First-principles data

Task: estimate the B2GP-PLYP-D3(BJ)//ωB97X-D3(BJ) result for the gas-phase electron-impact dissociative ionization e + Mo(CF3)Cl5 → MoCl5⁺ + CF3 + 2e (remark: not checked against measurements).
Answer: thermochemical onset at 0 K 9.48 eV

Q: What does HSE06 on r2SCAN geometries give for an In atom (bonded to 5 O; 3.53 Å from the defect) at an O vacancy (charge 0; the missing O was bonded to 2 In and 2 Zn; nearest metals In at 1.4 Å, Zn at 2.0 Å, Zn at 2.0 Å, Zn at 3.3 Å and Ga at 3.3 Å) in InGaZnO4 quenched into the amorphous state at 270 K ps⁻¹ (remark: such values missed their lab check, which had only other elements; a learned potential made the glass; the structure isn't a minimum in HSE06; includes a lasting rearrangement of the glass)?
A: The ¹¹⁵In nuclear quadrupole coupling constant (C_Q) is -184 MHz.

Task: estimate the HSE06 on r2SCAN geometries result for an O atom (bonded to 3 Ga; 3.47 Å from the defect) at interstitial H (charge -1; as a hydroxyl; nearest metals Ga at 2.6 Å, Ga at 2.6 Å, Ga at 2.8 Å, Ga at 2.8 Å and Ga at 2.9 Å) in amorphous Ga2O3 (remark: such values missed their lab check; a learned potential made the glass; metals trap two of the electrons, and in HSE06 such forms are almost never as stable as charge +1).
Answer: ¹⁷O QCC (C_Q) 5.90 MHz

Q: What does PBEsol + harmonic transition-state theory on rescaled r2SCAN geometries and vibrations give for interstitial nitrogen diffusion in tantalum(IV) carbide (TaC) (space group Fm-3m) (under 1 bar each of NH3 and H2, as if the solution stayed dilute and no compound formed) (remark: not checked against measurements)?
A: The log10 P (permeability in atoms/m/s, T = 100 °C) is -54.2, the log10 P (permeability in atoms/m/s, T = 400 °C) is -19.4 and the log10 P (permeability in atoms/m/s, T = 800 °C) is -3.1.

Q: What does HSE06-D3(BJ)//r2SCAN+rVV10 give for the reaction Al(CH3)3(g) → Al(CH3)2* + CH3* (dissociative adsorption; Al(CH3)2 goes to the N atom and CH3 to the Al atom) at two bonded surface atoms (bare Al and bare N) on clean AlN(10-10) surface (1.23 nm² cell) (remark: not checked against measurements)?
A: The E_ads before reaction (negative = bound) is -3.25 eV and the ΔE_rxn from the separated reactants to the product is -3.34 eV.

Q: What does r2SCAN+rVV10 give for vacancy-compensated Y-doped Pca2₁ ZrO2, Y on 6.25% of cation sites and vacancies on 1.56% of O sites (clamped to the polar phase's (001) plane at +1% biaxial strain, in its own lowest orientation, one quasi-random Zr30Y2O63 cell)?
A: The mean net Bader charge of Y is 2.24 e, the mean net Bader charge of Zr is 2.69 e and the mean net Bader charge of O is -1.35 e.

Task: estimate the r2SCAN+rVV10 result for the reaction HfCl4 → HfCl3* + Cl* at a full inhibitor layer of isopropanol (bound by iPrOH → C3H7O* + ½ H2; 3.8 per nm²) on pristine Ru(0001) (1.57 nm² cell) (remark: not checked against measurements; the inhibitors move aside, over an unknown barrier).
Answer: ΔE_r for forming the adsorbed products from the non-interacting reactants -2.05 eV

Task: estimate the HSE06 result for aluminum-site zirconium in CuAu-I Ga0.5Al0.5As (an ordered alloy).
Answer: nearest-neighbour distance d_NN of Zr (neighbour: As), charge +1 2.57 Å and displacement of Zr from the lattice site in charge state +1 0.03 Å

Task: estimate the PBEsol (partly with r2SCAN force constants) + T-matrix and Boltzmann transport result for tin-site hafnium in rutile tin(IV) oxide (neutral, 1e20 defects/cm³, 300 K, relaxation-time approximation) (remark: the same calculation in r2SCAN missed its lab check).
Answer: phonon frequency at 50% thermal conductivity accumulation 2.9 THz and phonon mean free path ℓ at which the normalised accumulated κ is 50% 55 nm

Q: What does rev-vdW-DF2 give for one Mg atom filling a monovacancy 1.8 Å beneath the Cu(100) surface?
A: The height h of Mg above the top atoms of the bare surface is -1.69 Å, the Mg displacement from the ideal lattice site is 0.06 Å, the nearest Mg–Cu separation is 2.58 Å, the q_Bader(Mg) is 1.50 e and the maximal displacement magnitude among host atoms is 0.13 Å.

Task: estimate the ωB97M-V//ωB97X-D3(BJ) result for gaseous Hf(OtBu)2 (name: bis(tert-butoxo)hafnium).
Answer: ΔE_relax (cation, neutral geometry → cation geometry) -0.38 eV

Q: What does r2SCAN ΔSCF on r2SCAN+rVV10 geometries give for a B atom (bonded to 3 F, and to O of the surface) of intact adsorbed BF3 on Ir(111), with a quarter layer of O in fcc hollows (2×2) (coverage 0.98 per nm²) (remark: its lab check passed, but had no case like this; a bond of the surface opens)?
A: The B 1s core-electron binding energy (CEBE) from E_F on a scale anchored to one measured line is 192.40 eV.

Task: estimate the PBEsol result for the asymmetric 32° (-3 -2 3)/(-1 -3 8) GB in θ-phase CuAl2 (remark: not checked against measurements; sensitive to the k-points).
Answer: GBE 0.48 J m-2

Task: estimate the transition-state theory with Eckart tunneling on CCSD(T)//ωB97X-D3(BJ) result for the vapor-phase conversion of SiHCl3 and Si2H6 into SiH2Cl2 and SiH3SiH2Cl by exchange of ligands (remark: not checked against measurements).
Answer: log10 rate constant (cm3 molecule-1 s-1, 100 °C, high-P limit) -40.8, log10 rate constant (cm3 molecule-1 s-1, 200 °C, high-P limit) -35.1, log10 rate constant (cm3 molecule-1 s-1, 300 °C, high-P limit) -31.4 and log10 rate constant (cm3 molecule-1 s-1, 400 °C, high-P limit) -28.8

Task: estimate the ωB97M-V//ωB97X-D3(BJ) result for the reaction SiH2(NSi2H6)(g) + e⁻ → SiH(NSi2H6)⁺(g) + H(g) + 2e⁻ (remark: not checked against measurements).
Answer: thermochemical onset at 0 K 10.36 eV

Task: estimate the r2SCAN ΔSCF on r2SCAN+rVV10 geometries result for a surface O atom (bonded to H and Si, and to Si of the adsorbate; donating an H bond to O; level with the adsorbate-free surface's top heavy atom) beside intact adsorbed SiCl2 on α-cristobalite SiO2(101) with 4.9 single silanols per nm² (coverage 0.61 per nm²) (remark: its lab check passed, but had no case like this; at best metastable, as a reacted form is lower).
Answer: O 1s XPS binding energy referred to the vacuum level of the surface before adsorption and calibrated to a single measured peak 539.53 eV, O 1s core-level shift with respect to the substrate line 1.56 eV, initial-state component of the O 1s binding energy shift with respect to the substrate line 1.67 eV and screening component of the substrate-referenced oxygen 1s binding-energy shift -0.11 eV

Task: estimate the rev-vdW-DF2 result for the reaction 2 CoCp(CO)2(g) + 1/2 Si2Cl6(g) + 5/2 H2(g) → Co2Si(s) + 2 CpH(g) + 4 CO(g) + 3 HCl(g) (remark: this method missed its lab check, putting depositions too far uphill).
Answer: reaction energy without zero-point or thermal corrections 4.34 eV, ΔG at 200 °C with each gas at 1 bar 1.32 eV, ΔG at 300 °C with each gas at 1 bar 0.72 eV and ΔG at 400 °C with each gas at 1 bar 0.13 eV

Task: estimate the scalar-relativistic r2SCAN result for a pair of neutral Si and Y atoms in vacuum (lowest electronic state found, head-on collision, by centre-of-mass energy) (remark: not checked against measurements).
Answer: distance of closest approach at 1000 eV 0.516 Å and distance of closest approach at 3000 eV 0.3404 Å

Q: What does rev-vdW-DF2//r2SCAN+rVV10 give for a neutral Sc atom on Al's site in N-adatom 2×2 surface of AlN(0001), covered with H (1.00 nm² cell) (remark: r2SCAN+rVV10 missed its lab check)?
A: The segregation energy from the fifth atomic layer to the top atomic layer (a covered site) (negative if favourable) is 0.32 eV, the segregation energy from the fifth atomic layer to the top atomic layer (a site that bears an adatom) (negative if favourable) is -1.01 eV and the third-atomic-layer segregation energy referenced to the fifth atomic layer (negative if exothermic) is -0.90 eV.

Task: estimate the CCSD(T)//ωB97X-D3(BJ) result for gaseous TaI3 (name: tantalum triiodide) (remark: not checked against measurements; probably a little low, as the bonds to iodine come out too short).
Answer: first VDE of the corresponding monoanion 1.98 eV

Task: estimate the ωB97X-D3(BJ) result for gaseous AlMe2(NCO)⁺ (doublet, cation of: (isocyanato)dimethylaluminium).
Answer: highest Hirshfeld spin population on one methyl ligand 0.68 and Hirshfeld spin population on the isocyanato ligand 0.03

Q: What does rev-vdW-DF2 give for the reaction TiN* → Ti* + N* on N/Ti-terminated TiN(100) (remark: this method missed its lab check)?
A: The forward activation barrier from the adsorbed reactant is 3.08 eV.

Q: What does transition-state theory on rev-vdW-DF2//r2SCAN+rVV10 (no better than guessing on published processes) give for the initial uptake of tris(dimethylamino)silane after the inhibitor (dimethylamino)trimethylsilane (100 Pa; a full layer wherever it stays) on clean Ru(0001) compared with amorphous SiO2 with an OH density of 4.1 nm⁻² (precursor at 10 Pa) (remark: this method missed its lab check on sticking probabilities; first steps on ideal surfaces, not a film's selectivity; one patch of a glass that a learned potential made; the slab has a lower form; this approach missed its lab check on selectivity; uptake on Ru(0001) is rough; uptake on SiO2 is rough)?
A: The log10(R_Ru(0001)/R_SiO2) for uptake at 150 °C is 17.8 and the log10(R_Ru(0001)/R_SiO2) for uptake at 250 °C is 14.6.

Task: estimate the BEEF-vdW on rescaled rev-vdW-DF2 geometries result for Ge_Si in NiSi(010) (Ni/Si-terminated, site depth 1.6 Å) (axes b < a < c) (remark: the same calculation in rev-vdW-DF2 missed its lab check on pure metals).
Answer: reaction energy ΔE for host + Ge(s) → Ge-substituted host + Si(s) 0.59 eV and impurity segregation energy, E(this site) − E(same site type 5.0 Å deep) 0.06 eV